{"formula": "underdense amorphous InGaZnO4 of density 5.53 g/cm³", "case": "O atom (bonded to 1 In, 1 Ga and 1 Zn; 3.60 Å from the defect) at interstitial H (charge -1; as a hydroxyl; nearest metals Zn at 2.5 Å, Zn at 2.5 Å, In at 2.6 Å, Ga at 2.7 Å and Ga at 2.9 Å)", "xc": "HSE06 on r2SCAN geometries", "remark": "such values missed their lab check; a learned potential made the glass; metals trap two of the electrons, and in HSE06 such forms are almost never as stable as charge +1", "¹⁷O NMR quadrupolar coupling parameter C_Q [MHz]": 5.94}